At the r2SCAN with HSE06 band edges level, an Oᵢ center in SrGeO₃ [P1̄] shows a ZPL energy for electron capture by the -1 charge state of 2.97 eV, a Franck-Condon shift dFC for capture of an electron by a center of charge -1 of 1.56 eV, an average phonon energy ⟨ħω⟩ for electron trapping at a defect of charge -1 of 56 meV, a lower-bound Huang-Rhys factor for capture of an electron by the defect with charge -1 of 27.9, a classical nonradiative multiphonon (NMP) barrier for electron capture in charge state -1 of 0.32 eV and a peak emission energy Eem for electron capture at charge -1 (if radiative) of 1.41 eV. According to r2SCAN with HSE06 band edges, a Se_Ga center in GaPSeS₃ [P1] has a ZPL energy for electron capture by the 0 charge state of 1.63 eV, a Franck-Condon shift dFC for capture of an electron by a center of charge 0 of 0.59 eV, an average phonon energy ⟨ħω⟩ for electron trapping at a defect of charge 0 of 35 meV, a classical nonradiative multiphonon (NMP) barrier for electron capture in charge state 0 of 0.47 eV, a peak emission energy Eem for electron capture at charge 0 (if radiative) of 1.05 eV and a PL band width W(300 K) for electron capture by the 0 state of 0.44 eV.